DFT results

crystal & system & method & remark & change in ionisation energy from the bare film (from the bulk band edge, mean of both faces) [eV] \\
\hline
substrate-free Hf0.5Zr0.5O2 film with a thickness of 6 cation layers, cut parallel to the (010) plane of the polar Pca21 crystal & polar along c, Hf and Zr ordered in alternate layers, after adsorption of 1 HF on each face of the 27 Å² cell & one-shot HSE06 on r2SCAN+rVV10 orbitals and geometries & not checked against measurements; the bare film is only metastable; sensitive to the arrangement of H & 0.42 \\